Sc3Al2N5 in R-3m, neutral Sc vacancy (site 1 of 2), 40-atom cell by PBE0 (remark: doubtful: the moment doesn't fit the electron count, so bands are partly filled on this k-mesh) -> calculated width of the largest electronic gap close to EF 1.652 eV, calculated electronic gap between occupied and empty levels 0.000 eV, net spin magnetization integrated over the cell 1.25 μB, maximum spin magnetic moment on a single atom 0.248 μB
monoclinic W6Mo in C2/m by GGA-PBEsol (remark: without LO-TO splitting) -> highest phonon wavenumber at q = 0 (without LO–TO splitting) 239 1/cm
orthorhombic Nb3VO8 in C222 by DFT-LDA -> E_f -2.9 eV per atom
monoclinic InAlO3 in Cm by GGA-PBEsol (remark: doubtful) -> directional harmonic mean hole mass ⟨1/mh*⟩⁻¹ 2.696 m_0
orthorhombic WNb (100) surface in Cmmm, thickness t = 11.2 Å by WC -> electronic DOS in a window of about ±0.2 eV centered on the Fermi energy 1.161 states/eV per atom
monoclinic LaYSc2O6 (010) surface in Cm, thickness t = 5.2 Å by GGA-PBEsol -> specific surface energy 1.3 J m-2
BiSb3Se2Te4, two-dimensional structure by GGA-PBEsol -> conduction band minimum below the vacuum level 4.6 eV
AlAs, Cd atom occupying an Al lattice site, 1/27 substitution by GGA-PBE -> lattice parameter a 5.747 Å, average bond length at the dopant site (4 nearest neighbors) 2.623 Å, lattice volume change on a per-atom basis 0.766 %